DFT results

With PET-OMat-S (machine-learned potential), we obtain for Al at the Zn position in orthorhombic ordered Mg₀.₇₅Zn₀.₂₅O [#65] (1 in 4) a substitution energy of -0.9 eV. Calculations on Al at the Ge position in orthorhombic CoGeMgO₄ [#74] (1 in 4) with PBEsol yield a substitution energy of -3.1 eV. Calculations on Ba at the Sr position in hexagonal Ga₂Sr [#191] (1 in 8) with vdW-DF-C09 (remark: doubtful: it includes the strain energy of another functional's geometry) yield a substitution energy of 0.1 eV. Calculations on Se at the N position in trigonal NTa₂ [#164] (1 in 9) with PBEsol yield a substitution energy of 5.7 eV. Calculations on Zr at the In position in corundum-type In₂O₃ (1 in 12) with PBEsol yield a substitution energy of -4.3 eV. Calculations on Ge at the Al position (4-fold site) in tetragonal Al₄Sr [#139] (1 in 20) with WC (remark: doubtful: it includes the strain energy of another functional's geometry) yield a substitution energy of -0.1 eV. Calculations on As at the N position in rock-salt NZr [#225] (1 in 16) with PBE (remark: doubtful: it includes the strain energy of another functional's geometry) yield a substitution energy of 4.6 eV. With rVV10, we obtain for Sb substituting for Sn (site 1 of 4) in Sn2Si5 [R3m] (1 in 12) (remark: doubtful: it includes the strain energy of another functional's geometry) a substitution energy of 0.6 eV. With SevenNet-l3i5+D3(BJ) (machine-learned potential), we obtain for N at the O position (next to 3 Mg and 3 Zn) in rhombohedral ordered Mg₀.₅Zn₀.₅O [#166] (1 in 16) a substitution energy of 4.4 eV. With r2SCAN, we obtain for Pb at the As position in tetragonal AsCdPd₅ [#123] (1 in 4) (remark: doubtful) a substitution energy of 1.7 eV. With BLYP+D3, we obtain for Cd at the Ga position (next to 1 Ga and 3 Se) in hexagonal ordered GaSe₀.₅S₀.₅ [#187] (1 in 16) (remark: doubtful: it includes the strain energy of another functional's geometry) a substitution energy of 0.7 eV. Calculations on As at the Si position (6-fold site) in monoclinic IrPtSi₂ [#11] (1 in 16) with PBEsol yield a substitution energy of 1.2 eV. With PBE, we obtain for Nb substituting for W (site 2 of 3) in WMoSi4 [P2] (1 in 6) (remark: doubtful: it includes the strain energy of another functional's geometry) a substitution energy of -0.9 eV. Calculations on Sn at the Sb position (site 2 of 2) in rhombohedral GeSb₂Te₄ [#160] (1 in 8) with LDA (remark: doubtful: it includes the strain energy of another functional's geometry) yield a substitution energy of -0.4 eV. Calculations on B at the C position in rock-salt CHf (1 in 16) with PBE yield a substitution energy of 1.3 eV. With SevenNet-0 (machine-learned potential), we obtain for Cd at the Li position (9-fold site) in hexagonal Li₃Sb [#194] (1 in 18) a substitution energy of 0.8 eV. Calculations on As substituting for Sn in Nb4Co4Sn3Pb [P-43m] (1 in 6) with LDA (remark: doubtful: it includes the strain energy of another functional's geometry) yield a substitution energy of 0.0 eV. With PBE, we obtain for Pb at the Mg position (next to 6 Cd and 6 Mg) in orthorhombic CdMg₂ [#63] (1 in 24) a substitution energy of 0.3 eV. Calculations on Nb substituting for Ti in ZrTiN2 [R-3m] (1 in 7) with PET-MAD-S 1.6 (machine-learned potential) yield a substitution energy of 1.5 eV. Calculations on As at the S position in hexagonal MoS₂Se₂Ta [#187] (1 in 8) with PET-MAD-S 1.6 (machine-learned potential) (remark: doubtful: it includes the strain energy of another functional's geometry) yield a substitution energy of 2.2 eV. Calculations on Zr at the Hf position in C14 Al₂Hf [#194] (1 in 12) with PET-MAD-S 1.6 (machine-learned potential) yield a substitution energy of -0.3 eV. Calculations on Pb at the Ta position in rhombohedral C₂ScTa [#166] (1 in 7) with PBEsol yield a substitution energy of 8.1 eV. With PBE, we obtain for O at the C position in hexagonal CN₂Nb₃ [#187] (1 in 4) (remark: doubtful: it includes the strain energy of another functional's geometry) a substitution energy of -3.6 eV. Calculations on Ti at the Bi position in elpasolite AgBiCl₆Cs₂ (1 in 4) with r2SCAN (remark: doubtful: it includes the strain energy of another functional's geometry) yield a substitution energy of -2.5 eV. With vdW-DF-cx, we obtain for Ge substituting for Sn in Cu2ZnSnSe4 [I-42m] (1 in 4) (remark: doubtful: it includes the strain energy of another functional's geometry) a substitution energy of 0.3 eV. Calculations on F substituting for O (next to 1 Hf and 2 W) in HfW2TiO8 [Cmmm] (1 in 16) with RPBE (remark: doubtful: it includes the strain energy of another functional's geometry) yield a substitution energy of -0.3 eV. Calculations on Ga at the Si position in A15 Cr₃Si (1 in 8) with MACE-MPA-0 (machine-learned potential) yield a substitution energy of 1.2 eV. With r2SCAN+rVV10, we obtain for Ga at the Si position in trigonal Ge₁₁Si [#156] (1 in 4) (remark: doubtful: it includes the strain energy of another functional's geometry) a substitution energy of -0.1 eV. With PBE+D3(BJ), we obtain for Mg at the Ag position in chalcopyrite AgInS₂ [#122] (1 in 8) (remark: doubtful: it includes the strain energy of another functional's geometry) a substitution energy of -1.6 eV. Calculations on P at the Se position in sudovikovite (PtSe₂) (under +1.6% of biaxial strain in the (0001) plane, 1 in 18) with SevenNet-0 (machine-learned potential) (remark: doubtful: it includes the strain energy of another functional's geometry) yield a substitution energy of 0.2 eV. Calculations on N substituting for Ge in GeSi5 [P2/m] (1 in 4) with r2SCAN (remark: doubtful: it includes the strain energy of another functional's geometry) yield a substitution energy of 1.2 eV. Calculations on Sc substituting for Lu in A-type Lu2O3 [P-3m1] (under -1.5% of biaxial strain in the (0001) plane, 1 in 12) with PBE (remark: doubtful: it includes the strain energy of another functional's geometry) yield a substitution energy of -0.2 eV.